First-principles data

Within r2SCAN molecular dynamics, the recoil ejection of Si from the surface of Br-passivated 2×1 Si(100) surface with each dimer atom capped by a single Br (kick along the outward normal to Si, 4 Si-Si bonds to the surface, 3.31 Å below the highest atom, 1.18 nm² cell at 0 K, one trajectory at 17.93 eV recoil) is found to have a rise of the Si (at 44.91 fs) of 3.55 Å, a rise of the Si (at 55.17 fs) of 4.05 Å, a rise of the Si (at 65.16 fs) of 4.54 Å, a rise of the Si (at 75.88 fs) of 5.03 Å, a rise of the Si (at 87.8 fs) of 5.52 Å and a rise of the Si (at 100.85 fs) of 6.01 Å.